Calculated properties

Compound & Space group & Method & Result \\
\hline
CsGeSbI$_{6}$ & P312, No. 149 & r²SCAN & mass per unit volume 3.963 g cm⁻³; mean nearest-neighbour (NN) spacing 3.112 Å; a-axis length 7.718 Å; unit-cell edge length c 8.844 Å; average I-site bond length (2 nearest neighbors) 3.027 Å \\
Ba2AuCu & R3m & GGA-PBEsol & lowest ω$_{opt}$(Γ) (< 0 if imaginary) 48.97 cm-1 \\
Mo$_{2}$CSi & Pmm2, No. 25 & LAK & electronic DOS in a window of about ±0.2 eV centered on the Fermi energy 0.468 states/eV per atom; average v$_{F}$ 3.986 10⁵ m/s \\
Sc3CoIn2 & P4/mmm & HISS & lowest ω$_{opt}$(Γ) (< 0 if imaginary) 81.65 cm-1 \\